Within rev-vdW-DF2, the reaction AlH3(N(CH3)3)* → AlH2(N(CH3)3)* + H* on Al/Ni-terminated NiAl(110) precovered with 3.0 (EtCp) per nm² (slab cell with a surface area of 1.64 nm²) (remark: this method missed its lab check on clean surfaces' barriers; any barrier to entering the layer is left out) is found to have an energy of the activated complex relative to the reactant in the gas phase of -0.99 eV.
Within r2SCAN+rVV10, the etch step (*Ge)GeF3 + F2(g) → *GeF + GeF4(g) (F2 breaking the last Ge-Ge back bond; once the site has reacted with 2 F2) on Ge(100)-(2×1):F with one F per dimer atom (A$_{cell}$ = 1.28 nm²) (remark: its k-points omit Γ, so the gap may be too wide) is found to have an E$_{HOMO}$ − E$_{vac}$ of the slab before reaction of -7.50 eV and a lowest unoccupied level of the slab relative to the vacuum level before reaction of -6.06 eV.
The $\mathrm{O_{i}}$-$\mathrm{Hf_{La}}$ complex in hexagonal La$_2$O$_3$ (charge +2, spin 1/2, about C1 symmetry, nucleus: La with 7 O at 2.32 to 2.73 Å, 2.65 Å from the atom with the most spin) was studied in PBEsol on HSE06 geometries, where its Voronoi spin population of the atom equals 0.010 electrons.
Within BEEF-vdW on rev-vdW-DF2 geometries, an ordered monolayer of the silanetriol C12H28O3Si (O-H* + R-Si(OH)3 → O-Si(OH)2R* + H2O, R = dodecyl) on hydroxylated monoclinic HfO2(-111), with 2.3 terminal OH and 2.3 bridging OH per nm² (remark: not checked against measurements; the silanes aren't cross-linked; a small difference, which magnifies errors; at one density or more, protons moved, so the layer isn't quite the equation's product; at one density or more, includes a rearrangement of the surface) is found to have an incremental reaction energy per added molecule (2.29 → 4.58 nm⁻², negative if exothermic) of -0.1 eV.
Within binary-encounter-Bethe (BEB) theory on G0W0 levels//ωB97X-D3(BJ), gaseous Rh(acac)(CO) (name: (acetylacetonato)(carbonyl)rhodium) (remark: not checked against measurements) is found to have a total electron ionization cross section at 8 eV of 0.0487 Å², a total electron ionization cross section at 10 eV of 0.962 Å², a total electron ionization cross section at 12 eV of 2.31 Å², a total electron ionization cross section at 15 eV of 4.66 Å², a total electron ionization cross section at 20 eV of 9.91 Å² and a total electron ionization cross section at 30 eV of 17.6 Å².
O$_3$* on Rh(111) with C5H5 preadsorbed at 1.9 nm⁻² (slab cell with a surface area of 1.57 nm²) was studied in r2SCAN+rVV10//rev-vdW-DF2 (remark: the same calculation in rev-vdW-DF2 missed its lab check on clean surfaces; the energy of spin polarization is rev-vdW-DF2's; includes a transfer of charge that depends on the cell, and is probably overstated; an adsorbed state may be short-lived; only a state on top of the layer, and a chemisorbed one may have been missed; it may split as it lands; the slab's lower magnetic state isn't used), where its adsorption energy (negative values indicate binding) equals -0.92 eV.
Within HSE06 on r2SCAN geometries, an O atom (bonded to 2 Ga and 1 Zn; 2.62 Å from the defect) at interstitial H (charge -1; as a hydroxyl; nearest metals Ga at 2.5 Å, Ga at 2.6 Å, Zn at 2.6 Å, Zn at 2.9 Å and Zn at 3.4 Å) in amorphous Ga-Zn oxide (Ga:Zn = 1:1) (remark: such values missed their lab check; a learned potential made the glass; metals trap two of the electrons; includes a lasting rearrangement of the glass) is found to have a ¹⁷O NMR quadrupolar coupling parameter C_Q of 6.14 MHz.
Within LAK on r2SCAN geometries, an O atom (bonded to 2 In and 1 Zn; 2.79 Å from the defect) at an O vacancy holding one H (charge +1; as H on metal; the missing O was bonded to 1 In, 1 Ga and 1 Zn; nearest metals Ga at 1.7 Å, In at 2.3 Å, Zn at 2.4 Å, In at 3.3 Å and Zn at 3.3 Å) in amorphous In-Ga-Zn oxide (In:Ga:Zn = 2:1:2) (remark: such values missed their lab check; a learned potential made the glass) is found to have a ¹⁷O NMR quadrupolar coupling parameter C_Q of 5.05 MHz.